crystal, space group, case, functional, result
Mn3CuAu2Sn2 intermetallic, "Amm2, orthorhombic", -, MACE-MPA-0 (machine-learned potential), atomic volume 17 Å³ per atom
Y2SSe2, "P-6m2, hexagonal", "(11-20) slab, d_slab = 8.8 Å", DFT-PBE, calculated Eg (direct) 0.829 eV
In4P3As, Cm, "(010) surface, 6.3 Å film", DFT-r2SCAN, electron affinity (EA) 4.1 eV
damiaoite (In2Pt), -, "(111) slab, d_slab = 7.5 Å", DFT-PBE, electron work function 4.0 eV